First-principles data

double perovskite Sr2NdSbO6, (10-1) face, terminated by O over O and O / r2SCAN (remark: 4f levels left out) / energy of filled surface states above the top of the valence band 0.36 eV / surface LUMO depth below the bulk conduction band minimum 1.10 eV / mean of the two principal surface stresses (tension positive) 1.6 N/m
Sr3Al4O9 [P-1], (001) surface, ending in Al over 3 O / r2SCAN / energy of filled surface states above the top of the valence band 0.71 eV / surface LUMO depth below the bulk conduction band minimum 0.20 eV / mean of the two principal surface stresses (tension positive) 0.7 N/m
tetragonal BaSe3 [P-421m, No. 113], iodine substitutional on selenium, Wyckoff 4e, x = 0.19, y = 0.69, z = 0.48 / r2SCAN+rVV10 with HSE06 band edges / no-phonon line energy for hole trapping by the defect in charge state 0 0.97 eV / lattice reorganization energy λ (h⁺ capture, initial q = 0) 0.45 eV / average phonon energy for hole capture in charge state 0 12 meV / lower-bound Huang-Rhys factor for capture of a hole by the defect with charge 0 37.3 / classical barrier for nonradiative hole capture in charge state 0 0.15 eV / emission peak energy for radiative hole capture in charge state 0 0.52 eV
CuAu-I ordered InGaAs2 [P-4m2, No. 115], defect pair of a silicon substitutional on gallium and an arsenic monovacancy, modeled as an ordered alloy / HSE06 / total magnetisation (charge state +2) 0 μ_B / total magnetisation (charge state +1) 1 μ_B / total magnetisation (charge state 0) 0 μ_B
NaZnPO4 [P21/c], interstitial Na / r2SCAN with HSE06 band edges (remark: further charges may be stable) / full width at half maximum of the emission band at room temperature for hole capture at charge 0 0.90 eV
Sb0.25Bi0.75 [R-3m, No. 166], random substitutional alloy / r2SCAN+rVV10 / mean nearest-neighbour Sb–Sb distance 2.91 Å / mean separation between nearest-neighbor antimony and bismuth atoms 2.99 Å / mean nearest-neighbour Bi–Bi distance 3.07 Å
SnSe0.9Te0.1 [Pnma], random alloy / r2SCAN+rVV10 / E_f -0.45 eV/atom
hexagonal GaS [P-6m2, No. 187], bromine substitutional on sulfur, crystallographic position 2i, (x, y, z) = (2/3, 1/3, 0.15) / r2SCAN+rVV10 with HSE06 band edges / no-phonon line energy for hole trapping by the defect in charge state 0 1.67 eV / lattice reorganization energy λ (h⁺ capture, initial q = 0) 0.66 eV / average phonon energy for hole capture in charge state 0 21 meV / lower-bound Huang-Rhys factor for capture of a hole by the defect with charge 0 31.4 / classical barrier for nonradiative hole capture in charge state 0 0.39 eV / emission peak energy for radiative hole capture in charge state 0 1.01 eV